Simulation summary

HSE06 hybrid DFT gives Cu on Ga's site in GaAl3P4 (P-43m) (an ordered alloy) a nearest-neighbor Cu-P distance (charge state -2) of 2.32 Å and a copper displacement from the lattice site in the -2 charge state of 0.01 Å.

PBEsol on HSE06 geometries predicts that a pair made of an In substitutional on Hf and a Lu substitutional on Hf (In_Hf–Lu_Hf) in m-HfO2 (charge -1, spin 1/2, about C1 symmetry, nucleus: Lu with 7 O at 2.15 to 2.30 Å, part of the defect, 2.23 Å from the atom with the most spin) (remark: this charge is never the stable one) has an atomic spin population (Voronoi partitioning) of 0.011 electrons.

LAK with a full core hole on r²SCAN geometries gives an O atom (of a hydroxyl; neighbours Ga at 1.86 Å (which has 4 O), In at 2.19 Å (6 O); H at 0.995 Å; 1.0 Å from the defect) at interstitial H (charge +1; as a hydroxyl; nearest metals Ga at 2.5 Å, In at 2.7 Å, Zn at 2.8 Å, Ga at 3.1 Å and In at 3.1 Å) in non-crystalline In–Ga–Zn oxide with [In]:[Ga]:[Zn] = 3:2:1 (1 eV broadening, energy scale calibrated to ZnO's measured peak) (remark: not checked against measurements; a learned potential made the glass; includes a lasting rearrangement of the glass) an O K-edge absorption intensity at the top of peak 1 of 2 (as a cross section) of 1.47 Mb and an O K-edge XAS peak cross-section (peak 2 of 2) of 0.75 Mb.

r²SCAN+rVV10 predicts that the 16-formula-unit anatase TiO2 supercell with 1 C substituted for Ti (stress-free, space group P1) (remark: not checked against measurements) has a mean distance between titanium and its coordinating neighbours of 1.933 Å, an effective number of neighbours coordinating titanium of 5.6, a mean distance between carbon and its coordinating neighbours of 1.283 Å and an effective number of neighbours coordinating carbon of 3.

r²SCAN+rVV10//rev-vdW-DF2 predicts that ScCp3 adsorbed on Al/Sc-terminated Al3Sc(111) precovered with 3.4 C2H5 per nm² (2.03 nm² cell) (remark: the same calculation in rev-vdW-DF2 missed its lab check on clean surfaces; the layer rearranges into a higher form than its reference, and a lower one may exist) has an E_ads (negative if bound) of -0.79 eV and a ΔE_ads relative to the clean surface (positive = weaker adsorption) of 0.69 eV.

r²SCAN-D4//ωB97X-D3(BJ) predicts that the reactant complex of the gas-phase abstraction Ru(cymene)(chd) + CH3 → Ru(cyclo[C(CH(CH3)2)CHCHC(CH2)CHCH])(chd) + CH4 (doublet; chd: 1,3-cyclohexadiene, cymene: p-cymene) (remark: not checked against measurements) has an enthalpy minus the summed enthalpies of the isolated reactants, all at 298 K of -3.5 kJ/mol.

RPBE on r²SCAN geometries predicts that diffusion of the Bi_N-V_N complex in titanium tantalum nitride TiTaN2 (I4_1/amd, tetragonal) (an ordered alloy) (remark: not checked against measurements; activation energies built on it missed their lab check) has an Em along [010] of 2.49 eV, an upper bound on the migration barrier for three-dimensional diffusion of 2.60 eV and an energy of the highest solute–vacancy exchange transition state above the lowest-energy solute–vacancy pair of 1.38 eV.

harmonic transition-state theory on rev-vdW-DF2 predicts that CHCHCCH(O)CH2CH2CCH(a) → CHCHCCH(O)CH2CH2CC(a) + H(a) on the Rh(100) facet (remark: this method missed its lab check on barriers) has a 200 °C forward rate constant, log10(k/s⁻¹) of 7.2, a 300 °C forward rate constant, log10(k/s⁻¹) of 8.3, a 400 °C forward rate constant, log10(k/s⁻¹) of 9.1 and a base-10 logarithm of the per-site reverse rate constant in s⁻¹ at 300 °C and unit coverages of 6.5.

PBEsol on HSE06 geometries gives a pair made of a Mg substitutional on B and a N monovacancy (Mg_B–V_N) in c-BN (charge +1, spin 1/2, about C3v symmetry, nucleus: Mg with 3 N at 1.91 Å, part of the defect, 2.48 Å from the atom with the most spin) (remark: the isotropic part lacks core polarization) a ²⁵Mg isotropic hyperfine coupling constant of -38.3 MHz and an anisotropic ²⁵Mg hyperfine coupling constant b (A∥ = a + 2b) of -4.74 MHz.

r2SCAN meta-GGA gives a pair made of a S substitutional on C and interstitial C (S_C–C_i) in 4H-SiC (P6_3mc, hexagonal) (on the hexagonal site of C, net spin 0 μB at charge 0 and 1 μB at charge -1) (remark: it has rearranged away from the named sites; this method missed its lab check) an acceptor ionization energy (-1/0) of 2.51 eV and a transition level ε(-1/0) measured down from the CBM of 0.09 eV.

PBEsol on HSE06 geometries gives a pair made of an Al substitutional on Hf and a Ta substitutional on Hf (Al_Hf–Ta_Hf) in hafnium zirconium oxide HfZrO4 (Pc, monoclinic) (polar orthorhombic phase, Hf and Zr in alternate (001) planes, charge -1, spin 1/2, about C1 symmetry, nucleus: Zr with 7 O at 2.08 to 2.29 Å, 3.39 Å from the atom with the most spin) (remark: not checked against measurements) an e²qQ/h (⁹¹Zr) of 31.4 MHz.

r²SCAN+rVV10 predicts that the band of the umbrella of CH3 bonded to Si (2 modes per cell) at the reacting site after the step O-H* + SiMe3(OEt) → O-SiMe2(OEt)* + CH4 on amorphous SiO2 surface with 4.1 OH groups per nm² (1.5 nm² cell) (remark: such values missed their lab check in r2SCAN+rVV10; one small patch, and a learned potential made the glass; the product may have lower forms) has a position of the band's lowest-lying mode in the harmonic approximation of 1278 cm⁻¹ and a harmonic vibrational frequency of the band's highest mode of 1285 cm⁻¹.

optB88-vdW//rev-vdW-DF2 predicts that Ir(acac)3* ⟶ Ir(acac)2* + acac* over Ir(111) at a precoverage of 3.7 CH3 nm⁻² (1.61 nm² cell, acac: acetylacetonate) (remark: the same calculation in rev-vdW-DF2 missed its lab check on clean surfaces' barriers; any barrier to entering the layer is left out; DFT didn't follow the whole path) has an apparent activation energy relative to the gas-phase reactant of -0.10 eV.

r2SCAN meta-GGA predicts that interstitial O in amorphous Ga-Zn oxide (Ga:Zn = 2:1) (at a site where it rests at charge 0 as a peroxide ion, with O bonded to Ga at 1.96 Å, Zn at 2.02 Å, and O bonded to Zn at 1.98 Å, Ga at 1.98 Å) (remark: a learned potential made the glass; not checked against measurements, and a related check on crystals missed; the RPA puts such levels lower in energy; one site in one model; includes a lasting rearrangement of the glass) has a transition level ε(-2/0) measured down from the CBM of 1.44 eV.

r²SCAN+rVV10 gives a C atom (in C2H6N; bonded to 3 H and N; one of 2 alike) of the adsorbed product of the step Ti(NMe2)4 → Ti(NMe2)3* + NMe2* on bare (0001)-oriented cobalt surface (coverage 1.19 per nm²) (remark: the product may have lower forms) a min. C-H bond distance of 1.09 Å, a longest C-H bond distance of 1.10 Å, a C-N bond distance of 1.46 Å and a height relative to the topmost heavy atom of the surface before adsorption of 2.7 Å.

harmonic transition-state theory on rev-vdW-DF2 predicts that SiH2I2(ads) → SiHI2(ads) + H(ads) on Si-terminated NbSi2(10-12) (remark: this method missed its lab check on barriers; an adsorbate has partly split; the barrier may be far too high, as the top wasn't joined to the reactant; it probably has a faster way to split; no saddle, as the path falls straight to the products; further bonds break past the saddle) has a 200 °C forward rate constant, log10(k/s⁻¹) of 8.7, a 300 °C forward rate constant, log10(k/s⁻¹) of 9.4 and a 400 °C forward rate constant, log10(k/s⁻¹) of 9.9.

rev-vdW-DF2//r²SCAN+rVV10 gives the etch step *TaOCl + *Cl → TaOCl2(g) (the Ta is an adatom, and takes Cl from the terrace) on Ta(110) with its terrace covered by 3.3 Cl per nm² (1.23 nm² cell) (remark: not checked against measurements) a reaction energy with the products still adsorbed of 0.67 eV and a ΔE_rxn with the product adsorbed in its lowest-energy form found of 0.54 eV.

r²SCAN molecular dynamics predicts that the recoil ejection of AlBr from the surface of initially bare Al(110), then modified (added Br: 6.7 per nm²) (kick along the outward normal to the group AlBr as a whole with ligands that it shared with its neighbours, which has 7 Al-Al, 1 Al-Br and 1 Br-Al bonds to the surface and whose Al lies 2.24 Å below the highest atom, 0.90 nm² cell at 0 K) (remark: this method missed its lab check on differences between elements' cohesive energies; it probably has to squeeze past another atom; the threshold for a recoil of one of its atoms alone could be quite different) has a recoil ejection threshold of 3.49 eV and a threshold recoil energy as a multiple of the removal energy without relaxation of 1.21.

DD-r²SCAN gives a pair made of a Ca substitutional on Al and an O monovacancy (Ca_Al–V_O) in α-Al2O3 (in its lowest form at each charge) (remark: the supercell may bias an open shell's anisotropy; not checked against measurements) a minimum principal component of the elastic dipole tensor for q = 0 (positive = expansive) of 9.6 eV, a P2 (q = 0), elastic dipole tensor eigenvalue with P1 ≤ P2 ≤ P3 (positive for expansion) of 15.8 eV and a largest principal value of the elastic dipole tensor in charge state 0 (positive for lattice expansion) of 19.9 eV.

HISS gives near-interface C_O in an a-Al2O3/a-In3GaZn2O8 stack (0.3 Å into the amorphous Al2O3 from interface 1) (remark: one site in one model; one charge is only metastable; includes a wider rearrangement of the stack; the same calculation in HSE06 missed its lab check) an Et − Ev (+4/+3), a-In3GaZn2O8 of 4.53 eV, an Et − Ev (+4/-2), a-In3GaZn2O8 of 3.34 eV, an Et − Ev (+2/+1), a-In3GaZn2O8 of 4.18 eV and an Et − Ev (0/-1), a-In3GaZn2O8 of 3.45 eV.

HISS gives F on O's site in amorphous InGaZnO4 (at an O site originally bonded to Ga at 1.83 Å, Zn at 1.93 Å, Zn at 1.96 Å) (remark: a learned potential made the glass; not checked against measurements; one site in one model; includes a lasting rearrangement of the glass) a Fermi level, counted upwards from the conduction band minimum, at which the ion takes two electrons and parts into a neutral O vacancy and a distant ion (charge +1) of 0.42 eV.

r²SCAN+rVV10 predicts that a freestanding (0001)-oriented film of wurtzite ZnO (P63mc, 10 cation layers thick) (2×2 cell, with 1 × (O²⁻ added on the positive face and O²⁻ taken off on the negative face) per 36 Å² cell) (remark: not checked against measurements; the relaxation didn't fully converge) has a relaxation of the metal-layer spacing d_1,2 compared with the bulk crystal (first layer on the positive side of the polarization) of 0.1 %, a relaxation of the metal-layer spacing d_2,3 compared with the bulk crystal (first layer on the positive side of the polarization) of -0.1 %, a relaxation of the metal-layer spacing d_3,4 compared with the bulk crystal (first layer on the positive side of the polarization) of 0.2 %, a relaxation of the metal-layer spacing d_4,5 compared with the bulk crystal (first layer on the positive side of the polarization) of 0.2 %, a relaxation of the metal-layer spacing d_5,6 compared with the bulk crystal (first layer on the positive side of the polarization) of 0.2 % and a relaxation of the metal-layer spacing d_6,7 compared with the bulk crystal (first layer on the positive side of the polarization) of 0.2 %.

DFT-LDA predicts that a PtSSe (S-Pt-Se from the bottom) on HfS2 bilayer with the top layer displaced halfway from the AbC AbC toward the AbC BcA stacking (sites lettered from the bottom, anions in capitals, strained to a common lattice) (remark: not checked against measurements) has a relative energy with respect to AbC AbC stacking of 42.78 meV per unit cell, a perpendicular distance between facing atomic planes of neighbouring layers of 2.897 Å and a change in electrostatic potential from the bottom vacuum to the top vacuum of 634.8 mV.

LC-ωPBE-D3(BJ)/SMD//B3LYP-D4 predicts that In–N bond scission in In(OH)2(H2O)-NH2, a molecular model of InN, via acidic hydrolysis with H3O⁺ in water (3 further explicit waters, etchant at 1 mol/L, hydrolysis) (remark: this method missed its lab check; includes the metal's uptake of water; the metal may hold too few waters) has a Gibbs free energy of the reactant complex relative to the separated reactants at 25 °C of -39.4 kJ/mol.